{"formula": "face-centered cubic Rn", "xc": "HSE06+D3", "atomic volume [Å3/atom]": 77}
{"formula": "AuCuZn2", "sg": "No. 59", "case": "-2.4% isotropic strain within the (001) plane", "xc": "DFT (r2SCAN)", "remark": "doubtful: two programs disagree under PBEsol", "first-shell Zn bond distance (max.) [angstrom]": 2.831}